Calculations on ZrSeTe (I2₁2₁2₁) with DFT (PBEsol) yield an onset of strong absorption (10 per μm) of 1.551 eV, a reflectance at 589 nm of 38.03 %, a refractive index at 589 nm of 3.754, an extinction coefficient at 589 nm of 1.276, a refractive index at 193 nm of 1.482 and an extinction coefficient at 193 nm of 1.250.

With MACE-MPA-0 (machine-learned potential), we obtain for Hg₂Zn₃Se₄Te (Imm2) a volume of 27.6 Å³ per atom.

With SevenNet-0 (machine-learned potential), we obtain for ZrCoNiCu (Pmmm) (at the lattice parameters of TiCoNiCu) a bulk modulus of 310 GPa.

Calculations on Li₂LaSbTe₃S (Pm) with DFT (r2SCAN) yield a density of 4.977 g/cm³, a mean distance to the nearest neighbour of 2.781 Å, a lattice constant a of 7.541 Å, a lattice constant b of 4.298 Å, a lattice constant c of 7.674 Å and a β of the conventional cell of 112.4 °.

Calculations on Pt₃Cu₅ (P4mm) with MS-PBEl yield a density of states within about 0.2 eV of the Fermi level of 0.578 states/eV per atom.

With DFT (PBEsol), we obtain for FeTl2 (I41/amd) a density of states within about 0.2 eV of the Fermi level of 1.043 states/eV per atom, a spin polarisation near the Fermi level of -71.13 % and a largest spin moment on one atom of 2.379 μB.

Calculations on Ag3In4 (C2/m) with SevenNet-0 (machine-learned potential) yield a formation energy of -0.02 eV per atom.

With DFT (r2SCAN), we obtain for SnGePb6 (Pmm2) (at 1 GPa) a volume of 37.5 Å³ per atom.